DFT results

DFT (r2SCAN) run on Hg2PbSnS4 in Cmmm, no. 65 (remark: doubtful: the cell and its end members may not have kept one structure) finished: energy relative to the composition-weighted average of Pb3SnS4 and Hg3SnS4 in their Cmmm forms = 26.24 meV/atom